Computed values

BaSrRu2O8 in R-3
functional: r2SCAN
remark: without LO-TO splitting
highest-frequency Γ mode without LO–TO splitting: 851 cm-1

Sr₂ZnS₃ in #62
functional: r2SCAN
remark: without LO-TO splitting
highest-frequency Γ mode without LO–TO splitting: 330 cm-1